We ran r2SCAN on ordered InPSTe1.5Se1.5 (P1) (remark: doubtful) and found that its mean electronic relative permittivity is 7.062 and its long-wavelength refractive index (mean over directions) is 2.657.